Simulation summary

Calculations on tetragonal Zn$_2$SiO$_4$(101) in I$\bar{4}$2m (12.1 Å film) with HSE06 hybrid DFT yield a conduction band minimum below the vacuum level of 3.59 eV.
With r2SCAN meta-GGA, we obtain for tetragonal CuIn$_2$AsSe$_2$ in I$\bar{4}$m2 a unit-cell edge length a of 4.208 Å and a c lattice constant of 17.55 Å.
With vdW-DF-cx, we obtain for monoclinic W$_3$VS$_7$Se in Pm a mean density of states in a window of roughly ±0.4 eV centred on E$_F$ of 0.288 states/eV per atom.
Calculations on LaRh2O6 in P-31m with r2SCAN meta-GGA yield a magnetic moment of 0.33 Bohr magnetons per atom.
Calculations on a (110) film of YbIr (about 12 Å thick, with Ag for the outermost Ir) with r²SCAN+SOC yield a mean density of states in a window of roughly ±0.2 eV centred on E$_F$ of 0.416 states/eV per atom.
With DFT (PBEsol), we obtain for monoclinic Ni$_3$Pt$_5$Pd$_6$Al$_2$ in C2 (remark: doubtful) a mean density of states in a window of roughly ±0.4 eV centred on E$_F$ of 1.083 states/eV per atom.
With HISS, we obtain for neutral O in an interstitial position in tetragonal Mo$_2$Si in I4/mcm (24-atom cell) a mean density of states in a window of roughly ±0.4 eV centred on E$_F$ of 0.442 states/eV per atom.
Calculations on a neutral C-on-N antisite defect in hexagonal Nb$_2$CN in P$\bar{6}$m2 (32-atom cell) with HSE06 hybrid DFT yield a mean density of states in a window of roughly ±0.4 eV centred on E$_F$ of 0.347 states/eV per atom.
Calculations on monoclinic SrCoGe$_2$O$_6$ in C2/c with DFT (PBEsol) yield a lowest zone-center optical phonon frequency (negative if imaginary) of 74.34 cm⁻¹.
With r2SCAN meta-GGA, we obtain for Ga substituting for Pt in Li2PtH6 in Fm-3m (1 in 8) (remark: doubtful) a ΔE$_{sub}$ of 5.20 eV.
With DFT (PBEsol), we obtain for tetragonal TiVO$_4$(110) in I4$_1$md (11.4 Å film) a surface energy of 0.72 J/m².
With DFT (PBEsol), we obtain for tetragonal TiNb$_2$Cu in P4mm a θ$_D$ from elastic constants of 340.4 K.
Calculations on a Ge atom occupying an O lattice site (6-fold site) in A-type La$_2$O$_3$ (1 in 18) with MACE-MPA-0 (machine-learned potential) yield a ΔE$_{sub}$ of 6.97 eV.
Calculations on hexagonal YHg$_3$ in P6$_3$/mmc with TM yield a mean density of states in a window of roughly ±0.2 eV centred on E$_F$ of 0.476 states/eV per atom.
Calculations on a Ge atom occupying an As lattice site (site 1 of 2) in monoclinic TaNbAsP in Cc (1 in 8) with HSE06 hybrid DFT yield a ΔE$_{sub}$ of 1.13 eV.
With r2SCAN meta-GGA, we obtain for a neutral Co-on-Ni antisite defect in rhombohedral IrCoNi$_2$Al$_4$ in R$\bar{3}$m (32-atom cell, from the pure elements) a formation energy E$_f$ of -0.05 eV.